Simulation summary

According to HSE06 hybrid DFT, a boron dopant on an aluminum site neighboring an yttrium dopant on an aluminum site in aluminum nitride (charge -1, spin 1/2, about Cs symmetry, nucleus: Al with 4 N at 1.89 to 1.92 Å, 3.13 Å from the atom with the most spin, mean of 2 alike) (remark: the isotropic part lacks core polarization) has an aluminum-27 A-tensor principal value closest to zero of 34.0 MHz, an intermediate-magnitude principal value of the ²⁷Al hyperfine tensor of 34.5 MHz and a largest-magnitude principal value of the ²⁷Al hyperfine tensor of 40.1 MHz.

At the HSE06 hybrid DFT level, a magnesium dopant on an aluminum site neighboring a nitrogen dopant on an oxygen site in alpha-alumina (charge +1, spin 1/2, about C1 symmetry, nucleus: Al with 5 O at 1.85 to 1.97 Å and 1 N at 1.93 Å, 1.93 Å from the atom with the most spin) (remark: the isotropic part lacks core polarization) shows an aluminum-27 A-tensor principal value closest to zero of -21.4 MHz, an intermediate-magnitude principal value of the ²⁷Al hyperfine tensor of -24.1 MHz and a largest-magnitude principal value of the ²⁷Al hyperfine tensor of -24.6 MHz.